DFT results

compound	symmetry	theory	net magnetic moment μ [μB per atom]
Rh3CdB	Pm-3m, No. 221	PBE	0.00